Calculated properties

r2SCAN+rVV10 run on free-standing HfO₂ slab (parent phase: antipolar orthorhombic Pbca, orientation: (210), cation layers: 7), indexed on a 10.0 × 5.2 × 5.0 Å cell, bare (remark: not checked against measurements) finished: effective coordination number (ECN) in cation layer 1, counting from the face with higher E_vac = 4.6, effective coordination number (ECN) in cation layer 2, counting from the face with higher E_vac = 6.7, effective coordination number (ECN) in cation layer 3, counting from the face with higher E_vac = 6.8, effective coordination number (ECN) in cation layer 4, counting from the face with higher E_vac = 6.8, effective coordination number (ECN) in cation layer 5, counting from the face with higher E_vac = 6.9, effective coordination number (ECN) in cation layer 6, counting from the face with higher E_vac = 6.7
r2SCAN+rVV10 run on free-standing (001) slab of monoclinic (P21/c) Hf₀.₅Zr₀.₅O₂ with 6 cation layers, Hf and Zr in alternate planes, with 2 NH3 taken up on each face per 27 Å² cell (remark: not checked against measurements; sensitive to the arrangement of H) finished: effective coordination number (ECN) in cation layer 1, counting from the face with higher E_vac = 6.6, effective coordination number (ECN) in cation layer 2, counting from the face with higher E_vac = 6.7, effective coordination number (ECN) in cation layer 3, counting from the face with higher E_vac = 6.7, effective coordination number (ECN) in cation layer 4, counting from the face with higher E_vac = 6.7, effective coordination number (ECN) in cation layer 5, counting from the face with higher E_vac = 6.7, effective coordination number (ECN) in cation layer 6, counting from the face with higher E_vac = 6.6
r2SCAN+rVV10 run on free-standing (1̄11) slab of monoclinic (P21/c) ZrO₂ with 3 cation layers, in-plane lattice relaxed, with areas as cut, bare (remark: not checked against measurements) finished: layer-resolved ECoN averaged over both slab faces, cation layer 1 from the surface = 5.9, layer-resolved ECoN averaged over both slab faces, cation layer 2 from the surface = 6.8
r2SCAN+rVV10 run on a free-standing (100) film of 5 cation layers cut from α-PbO2-type (Pbcn) TiO2, indexed on a 4.5 × 5.5 × 4.9 Å cell, bare (remark: not checked against measurements) finished: layer-resolved ECoN averaged over both slab faces, cation layer 1 from the surface = 4.5, layer-resolved ECoN averaged over both slab faces, cation layer 2 from the surface = 5.8, layer-resolved ECoN averaged over both slab faces, cation layer 3 from the surface = 5.7
r2SCAN+rVV10 run on unsupported ultrathin film of rutile-phase SnO₂ (P42/mnm) consisting of 4 cation planes parallel to (101), bare (remark: not checked against measurements) finished: layer-resolved ECoN averaged over both slab faces, cation layer 1 from the surface = 4.8, layer-resolved ECoN averaged over both slab faces, cation layer 2 from the surface = 6.0